Within harmonic transition-state theory on optB88-vdW//rev-vdW-DF2, the reaction Mo(CH2CHCH2)Cp(CO)2* → Mo(CH2CHCH2)Cp(CO)* + CO* on Mo(110) precovered with 1.1 (Cp) per nm² (1.75 nm² cell) (remark: the same calculation in rev-vdW-DF2 missed its lab check on clean surfaces' barriers; may be too fast, as any rise to the separated fragments isn't counted) is found to have a log10 of the probability of reaction per impinging gas molecule at 300 °C, provided the layer does not block it of 0.0.